Calculated properties

Crystal  Case  Method  Remark  Average back-bond ICOHP to Ru before surface modification (bonds that stay intact, surface Ru that receives 1 added Br) [eV]  Final-state average ICOHP of the unbroken back bonds to Ru of surface Ru atoms having 1 added Br neighbors [eV]
Br-adsorbed Ru(10-10) (θ = 17.4 Br/nm², initially adsorbate-free surface)  0.92 nm² slab cell  r²SCAN+rVV10  a lower structure may exist; a rebuilt layer, which a real surface needn't reach; from a provisional projection; its electronic state is in doubt; r2SCAN+rVV10's magnetism here may be an artefact  -1.54  -1.58